Calculated properties

monoclinic Cu2LuTe4Y [P2/m, no. 10]
functional: DFT (r2SCAN)
lowest zone-centre optic mode frequency (negative when imaginary): 45.53 cm⁻¹

Ir2CuSn [Fm-3m]
functional: DFT (PBEsol)
lowest zone-centre optic mode frequency (negative when imaginary): 123.6 cm⁻¹

CuGaW2O6 [R3]
functional: DFT (PBEsol)
lowest zone-centre optic mode frequency (negative when imaginary): -162.2 cm⁻¹

orthorhombic CuNaSe [Cmcm, no. 63], at 4 GPa
functional: DFT (PBEsol)
lowest zone-centre optic mode frequency (negative when imaginary): 43.64 cm⁻¹
mean high-frequency relative permittivity: 7.550
polarization-averaged long-wavelength refractive index: 2.748

Ba2SrCaCd [P4/mmm]
functional: PET-OMat-S (machine-learned potential)
lowest zone-centre optic mode frequency (negative when imaginary): 19.22 cm⁻¹

marcasite-type ruthenium dinitride
functional: DFT (r2SCAN)
lowest zone-centre optic mode frequency (negative when imaginary): 187.5 cm⁻¹

hexagonal HgSnSr [P63mc, no. 186]
functional: PET-OMat-S (machine-learned potential)
lowest zone-centre optic mode frequency (negative when imaginary): 53.77 cm⁻¹

rock-salt strontium oxide, +1.6% biaxial strain in the (001) plane, other dimensions held
functional: DFT (LDA)
lowest zone-centre optic mode frequency (negative when imaginary): 183.8 cm⁻¹
mean high-frequency relative permittivity: 3.854
polarization-averaged long-wavelength refractive index: 1.963
ne − no: 0.003
lab value: unstrained SrO (Fm-3m): electronic permittivity = 3.31 (square of refractive index, labelled sodium D line), refractive index = 1.871 (at 589 nm)